First-principles data

Formula & System & Functional & Remark & q for all E$_F$ within the Ge band gap [e] \\
\hline
Ge3≡Ge• center with its central Ge replaced by N near the interface between Al$_2$O$_3$ and Ge(001) & 0.3 Å deep in Ge, interface 1, top Al$_2$O$_3$/Ge(001) interface & DFT (r2SCAN) & one site in one model; shallow levels aren't counted & 0.00 \\
Ge dangling bond (backed by three O) with P in place of the Ge near the interface of nitrided GeO2 on Ge(001) & distance from interface 1 into the amorphous GeO$_2$: 5.1 Å & TASK & one site in one model; shallow levels aren't counted & 0.00 \\
Cl-terminated Ge dangling bond (Ge2O≡Ge-Cl) near the HfO$_2$/Ge(001) interface & 0.3 Å from the bottom HfO$_2$/Ge(001) interface (interface 2), on the Ge side & hybrid DFT (HSE06) & one site in one model; shallow levels aren't counted; a lower structure may be missing & 0.00 \\
Ge dangling bond back-bonded to two Ge and one O near the SiO$_2$/Ge(001) interface & in the germanium, 0.6 Å away from interface 1 & TASK & one site in one model; shallow levels aren't counted & -1 \\